Simulation summary

Al₃Pt₅ (space group Pbam, #55), Au on the Pt site (next to 5 Al and 7 Pt), 1 in 20 | DFT (r2SCAN) | density of states within about 0.4 eV of the Fermi level: 0.296 states/eV per atom
TiCu6GeSe8 (space group I-4m2), neutral Cu-on-Se antisite (next to 3 Cu and 1 Ge), 32-atom cell | MS1 | density of states within about 0.4 eV of the Fermi level: 0.498 states/eV per atom